compound & space group & system & theory & result & measured \\
\hline
CdZnSSe & No. 156 & -0.8% (0001) biaxial strain & PET-MAD-S 1.6 (machine-learned potential) & minimum optical phonon frequency ω_min at the Γ point (imaginary modes negative) 26.44 cm-1 & - \\
10H-SiC & P3m1 & - & DFT-PBEsol & minimum optical phonon frequency ω_min at the Γ point (imaginary modes negative) 89.56 cm-1; mean clamped-ion dielectric constant 7.187; orientationally averaged refractive index in the long-wavelength limit 2.681; extraordinary minus ordinary refractive index 0.052 & SiC (moissanite, P63mc): size of the birefringence = 0.043 (synthetic); SiC (phase not stated): electronic permittivity = 6.7 (table mostly at 300 K); SiC (wurtzite, P63mc): refractive index = 2.648 (at 589.5 nm) \\
Hf4IrAu & P4/mmm & +1% uniaxial strain along [001] & DFT-r2SCAN & minimum optical phonon frequency ω_min at the Γ point (imaginary modes negative) 63.40 cm-1 & - \\
InGa5As6 & No. 146 & - & DFT-PBEsol & minimum optical phonon frequency ω_min at the Γ point (imaginary modes negative) 49.40 cm-1 & - \\
B2NP & P-4m2 & - & PET-OMat-S (machine-learned potential) & minimum optical phonon frequency ω_min at the Γ point (imaginary modes negative) 402.5 cm-1; average lattice thermal conductivity at 300 K 94.49 W/mK; κL perpendicular to c at 300 K 98.90 W/mK; lattice thermal conductivity κL along c at 300 K 85.69 W/mK; direction-averaged lattice contribution to the thermal conductivity at 300 K with every element isotopically pure 99.54 W/mK & - \\
WCo5 & P-62m & - & DFT-r2SCAN & minimum optical phonon frequency ω_min at the Γ point (imaginary modes negative) 135.1 cm-1 & - \\
Al4InNPAs3 & Cm & - & GFN1-xTB (tight binding) & minimum optical phonon frequency ω_min at the Γ point (imaginary modes negative) 44.08 cm-1 & - \\
Ag2In2Se3S & No. 6 & - & DFT-PBEsol & minimum optical phonon frequency ω_min at the Γ point (imaginary modes negative) 19.91 cm-1 & - \\